Calculated properties

| Crystal | Space group | Case | Method | Remark | Result |
|---|---|---|---|---|---|
| non-crystalline InGaZnO4 formed by cooling at 3 kelvin per picosecond | - | O atom (neighbours Zn at 1.96 Å (which has 5 O), Zn at 1.99 Å (4 O), Zn at 2.00 Å (4 O), In at 2.21 Å (6 O)), quenched structure 6, no defects | r2SCAN ΔSCF | not checked against measurements; a learned potential made the glass | core-level O 1s binding-energy shift (relative to its element's mean in the defect-free film) -0.37 eV |
| isolated P adatom on clean m-HfO2(-111) | - | - | transition-state theory on PBEsol with r2SCAN+rVV10's prefactor | the same calculation in r2SCAN+rVV10 missed its lab check on barriers | rate per path of hopping in the second easiest direction (25 °C) 9.7e-08 s⁻¹; rate per path of hopping in the second easiest direction (100 °C) 0.00085 s⁻¹; rate per path of hopping in the second easiest direction (250 °C) 26 s⁻¹; rate per path of hopping in the second easiest direction (400 °C) 8300 s⁻¹ |
| cubic cobalt monoaluminide | Pm-3m | compressive loading in the [111] direction, uniaxial stress state | r2SCAN | - | transverse strain (along [1-10], at 0.8% compressive strain) 0.1 %; transverse strain (along [1-10], at 2% compressive strain) 0.4 %; transverse strain (along [1-10], at 4% compressive strain) 0.7 %; transverse strain (along [1-10], at 6% compressive strain) 1.1 %; transverse strain (along [1-10], at 8% compressive strain) 1.4 %; transverse strain (along [1-10], at 10% compressive strain) 1.8 % |
| 4H-SiC (P63mc) doped with 7.6×10²⁰ cm⁻³ S (1.56% of the Si sublattice) | - | neutral dopants in a periodic cell, on a hexagonal site adjacent to 4 C, pure-host r2SCAN lattice, site symmetry m, spin-orbit coupling excluded | TASK on r2SCAN geometries | not checked against measurements; another form is close in energy, and other methods may prefer it | shift on doping of the lowest level into which the valence band edge splits -0.345 eV; spectral weight of the lowest level into which the valence band edge splits 9 %; shift on doping of the second-lowest level into which the valence band edge splits -0.017 eV; spectral weight of the second-lowest level into which the valence band edge splits 48 %; shift on doping of the third-lowest level into which the valence band edge splits 0.144 eV; spectral weight of the third-lowest level into which the valence band edge splits 34 % |
| cubic tantalum monocarbide | Fm-3m | freestanding (100) thin film (t = 1.12 nm), 5-layer slab at 300 K, current in the [011] direction, from site projections within atomic spheres | r2SCAN | - | share of the ballistic conductance (layer 1 from the top, Ta/C) 19.4 %; share of the ballistic conductance (layer 2 from the top, Ta/C) 21.2 %; share of the ballistic conductance (layer 3 from the top, Ta/C) 18.8 % |
| amorphous In-Ga-O with In:Ga = 3:1 | - | In atom (with a share of the trapped electrons; neighbours O at 2.07, 2.13, 2.15 and 2.45 Å; nearest metal In at 2.91 Å; 2.76 Å from the defect) at interstitial H (charge -1; as a hydroxyl; nearest metals Ga at 2.7 Å, Ga at 2.7 Å, In at 2.8 Å, In at 2.8 Å and Ga at 3.2 Å) | r2SCAN | not checked against measurements; a learned potential made the glass; metals trap two of the electrons, and in HSE06 such forms are almost never as stable as charge +1; includes a lasting rearrangement of the glass; without the cell's charged background, about 0.2 eV higher per unit of positive charge; with the core hole its sign may differ | initial-state In 1s binding-energy shift (relative to its element's mean in the defect-free film) 0.14 eV; initial-state In 1s binding-energy shift (relative to the same atom without the defect) 0.30 eV |
| wurtzite Al0.75Sc0.25N with Mg on 8.33% of the cation sites and Ti on 8.33% of the cation sites | - | stress-free, one quasi-random Al28Sc12Ti4Mg4N48 cell, uniform polarization reversal through the layered hexagonal structure | HSE06 on r2SCAN+rVV10 geometries | - | computed band gap (at the transition state) 2.39 eV |
| individual Os atom on the (111) surface of Ir | - | - | RPBE | the same calculation in r2SCAN+rVV10 missed its lab check on barriers; functionals disagree on its spin | hopping diffusion barrier in the easiest direction 0.479 eV |
| Cu | Fm-3m | adsorbed atomic B on the (100) surface, unreconstructed, with the step along [011], on the vicinal (9 -1 1) surface with terraces 11.4 Å wide, one B per 7.6 Å of step, with B at the step, bonded to 2 Cu of the step's edge, 2 Cu of the terrace and 1 Cu beneath the surface | PBEsol | not checked against measurements | energy relative to its best terrace site 0.08 eV |
| gas-phase reaction Ru(CO)4(py) → Ru(CO)4 + pyridine | - | py: pyridine | ωB97M-V//PBE0-D3(BJ) | this method missed its lab check | Gibbs energy of reaction at 500 K and 1 bar 18 kJ/mol |
| amorphous In-Ga-O with In:Ga = 2:1 | - | In atom (bonded to 6 O; 3.71 Å from the defect) at an O vacancy holding one H (charge -1; as H on metal; the missing O was bonded to 2 In and 2 Ga; nearest metals In at 1.6 Å, In at 2.0 Å, Ga at 2.2 Å, Ga at 3.0 Å and Ga at 3.3 Å) | HSE06 on r2SCAN geometries | such values missed their lab check, which had only other elements; a learned potential made the glass; it may ionize in a larger cell; metals trap two of the electrons, and in HSE06 such forms are almost never as stable as charge +1; includes a lasting rearrangement of the glass | quadrupole coupling C_Q of ¹¹⁵In 135 MHz |
| reactant complex of the gas-phase protolysis Ni(tmeda)Cl2 + (CH3)2NNH2 → Ni(CH3N(CH3)NH)(tmeda)Cl + HCl | - | triplet; tmeda: tetramethylethylenediamine | PW6B95-D3(BJ)//ωB97X-D3(BJ) | not checked against measurements | enthalpy at 298 K relative to the separated reactants -74.0 kJ/mol |
| triclinic ordered GeSe0.75S0.25 | P-1 | P_S center, ordered alloy | HSE06 | - | distance from the P atom to its nearest neighbour, Ge (charge 0) 2.44 Å; displacement of the P atom from the lattice site (charge 0) 0.20 Å; distance from the P atom to its nearest neighbour, Ge (charge -1) 2.44 Å; displacement of the P atom from the lattice site (charge -1) 0.16 Å |
| amorphous Ga-Zn-O with Ga:Zn = 5:1 | - | 12 Zn atoms, quenched structure 6, no defects | r2SCAN | not checked against measurements; a learned potential made the glass | standard deviation over atoms of the initial-state Zn 1s shift 0.29 eV; lowest initial-state Zn 1s binding-energy shift (relative to their mean) -0.49 eV; highest initial-state Zn 1s binding-energy shift (relative to their mean) 0.38 eV |
| cubic tantalum metal | Im-3m | kink in a ledge lying along [001] on the (110) surface plane, vicinal model: unreconstructed (14 7 -1), interkink distance = 11.5 Å, terrace width = 7.0 Å, Ta site average for coordination 13 within 3.41 Å | PBEsol | - | outward displacement from the bulk site (normal to the vicinal surface) -0.05 Å; mean change in its bond lengths from the bulk -1.0 %; centre of its occupied d states (relative to the Fermi level) -1.85 eV |
| hexagonal carborundum | P63mc | wurtzite-type, stretched along [0001] with transverse and shear stresses relaxed to zero | PBEsol | - | true tensile stress (at 15% tensile strain) 48.2 GPa; true tensile stress (at 17.5% tensile strain) 47.2 GPa |
| reaction Hf(N(CH3)2)2Cp(NH)* → Hf(N(CH3)2)2CpN* + H* on Hf/N-terminated HfN(100) | - | - | optB88-vdW//rev-vdW-DF2 | the same calculation in rev-vdW-DF2 missed its lab check | activation barrier from the adsorbed reactant 2.19 eV |
| diamond cubic elemental silicon | Fd-3m | In_Si-Co_i complex, charge 0, spin 1, about C3v symmetry, nucleus: Co with 9 Si at 2.46 to 2.80 Å and 1 In at 2.57 Å, part of the defect and with the most spin | PBEsol on HSE06 geometries | not checked against measurements | quadrupole coupling eQVzz/h of ⁵⁹Co 21.3 MHz |
| Ir(CH2CHCH2)(ads) → Ir(CH2CHCH)(ads) + H(ads) on Si-terminated IrSi(011), axes b < a < c, at an Si precoverage of 15.3 nm⁻² | - | slab cell with a surface area of 1.57 nm² | harmonic transition-state theory on r2SCAN+rVV10//rev-vdW-DF2 | the same calculation in rev-vdW-DF2 missed its lab check on clean surfaces' barriers; the surface itself rearranges; the layer is metastable | log10 of the backward rate constant in s⁻¹ (300 °C, per site at unit coverages) -6.4 |
| unsupported ultrathin film of rutile-phase TiO2 (P42/mnm) consisting of 6 cation planes parallel to (110) | - | 2 × 1 lateral supercell, no passivation, Sm_Ti ×2 and V_O ×1 per 38 Å² cell, dopants in the mid-slab layers | LDA on r2SCAN+rVV10 geometries | not checked against measurements | solution energy (taking up bixbyite Sm2O3 and giving off rutile TiO2) 0.734 eV per Sm; magnitude of the change on doping in the vacuum-level step 0.45 eV |
| baddeleyite (zirconium oxide) | - | C_O-Hf_Zr complex, charge +1, spin 1/2, on the O site with 3 Zr at a mean 2.09 Å, about C1 symmetry, nucleus: O with 3 Zr at 2.05 to 2.15 Å, 2.75 Å from the atom with the most spin | r2SCAN on HSE06 geometries | the sign means little, as η is near 1 | quadrupole coupling eQVzz/h of ¹⁷O 0.35 MHz |
| a Si dangling bond (backed by one Ge, one O and one Si) near the interface of HfO2/SiO2 on Si0.5Ge0.5(001) strained to Si | - | 0.7 Å into the Si0.5Ge0.5 from interface 1, the upper (001) face of Si0.5Ge0.5 against SiO2, total charge 0, reaction: Si• + H2 → Si-H + H | r2SCAN | one path at one site in one model; the same calculation in HSE06 missed its lab check | reaction energy from separated reactants to separated products 1.12 eV |
| SiF4 on pristine hexagonal wurtzite ZnO(10-10) | - | undissociated, 0.75 molecules/nm² | r2SCAN+rVV10 | not checked against measurements | adsorption energy (negative if bound) -1.90 eV |
| two-dimensional NbOBr2 monolayer with the NbOI2-type lattice | - | biaxial strain of -1%, optimized from a polar starting geometry | LDA | the same calculation in r2SCAN+rVV10 missed its lab check; it has no polar well | polar displacement of the metals along the metal-oxygen chain axis 0.000 Å |
| ZnCl2 adsorbed on the W(110) surface | - | - | rev-vdW-DF2 | some starts fell apart, so it may be short-lived | shortest bond from adsorbate Zn to surface W 2.69 Å; shortest bond from adsorbate Cl to surface W 2.56 Å; longest Zn-Cl bond length within the adsorbate 2.40 Å |
| alpha-aluminium oxide | - | Ca_Al-V_Al complex, charge -2, atom: Ca with 7 O at 2.12 to 2.89 Å, part of the defect | r2SCAN | - | Bader charge of Ca (ground state) 1.54 e |
| TiSi2O6 with an amorphous structure | - | reaction Si-O + NH3 → Si-NH2 + H-O of one molecule with one Si-O bond, at one 1.61 Å bond picked for a low product, with the attacked Si bonded to 4 O, and the leaving O to 1 Si and 1 Ti at an angle of 159° to the bond, with the molecule beside it, before it reacts | r2SCAN+rVV10 | a learned potential made the glass; other bonds change too | distance from the attacked Si to the leaving O 1.82 Å; distance from the attacked Si to the molecule's N 1.88 Å; distance from the molecule's N to the transferred H 1.03 Å; distance from the leaving O to the transferred H 2.67 Å |
| NiAl | Pm-3m | randomly placed Si atoms on Al sites, 6.1 per 100 lattice sites, or 12% of the Al sites, atoms at rest, averaged over directions | PBEsol + Kubo-Greenwood | - | residual resistivity 3.5 μΩ cm; residual resistivity per defect concentration 0.57 μΩ cm per % of sites |
| amorphous Ga-Zn-O with Ga:Zn = 2:1 | - | O atom (of a hydroxyl; neighbours Zn at 1.91 Å (which has 4 O), Ga at 2.03 Å (5 O); H at 0.974 Å; 0.97 Å from the defect) at interstitial H (charge +1; as a hydroxyl; nearest metals Zn at 2.4 Å, Zn at 2.5 Å, Ga at 2.6 Å, Zn at 2.7 Å and Ga at 3.0 Å) | HSE06 ΔSCF on r2SCAN geometries | a learned potential made the glass; includes a lasting rearrangement of the glass; without the cell's charged background, about 0.2 eV higher per unit of positive charge | core-level O 1s binding-energy shift (relative to its element's mean in the defect-free film) 0.92 eV |
| CuAu-I ordered In0.5Ga0.5As | - | Sn_In-H_i complex, In and Ga in alternate (001) planes (the real alloy is mostly random), charge 0, atom: Sn with 1 H at 1.83 Å and 4 As at 2.61 to 2.88 Å, part of the defect | r2SCAN | - | Bader charge of Sn (ground state) 0.97 e |
| cyclo[CH2CH2CH2CH2CH2] adsorbed on Mo/Si-terminated tetragonal MoSi2(110) | - | - | detailed balance with unit sticking on r2SCAN+rVV10//rev-vdW-DF2 | the same calculation in rev-vdW-DF2 missed its lab check on binding energies | log10 of the desorption rate constant in s⁻¹ (200 °C) 9.4; log10 of the desorption rate constant in s⁻¹ (300 °C) 10.5; log10 of the desorption rate constant in s⁻¹ (400 °C) 11.3 |
| cubic trimolybdenum silicide | Pm-3n | Ag_Mo center, rich limits from the elemental reference phases or the onset of spontaneous vacancy formation, neglecting secondary compound phases | optB86b-vdW on r2SCAN geometries | not checked against measurements | solution energy (Mo-rich, Ag from bulk Ag) 2.98 eV; solution energy (Si-rich, Ag from bulk Ag) 2.57 eV |